DFT results

[Meep, on r2SCAN+U with the gap of HSE06] CaCu3Sn4O12 in Im-3, gap: HSE06, wavelength: 289, period: 117, width: 35, height: 175: 289 nm extinction ratio as a wire-grid polarizer = 9.6 dB, transmittance of the wire-grid polariser at a wavelength of 289 nm = 71 %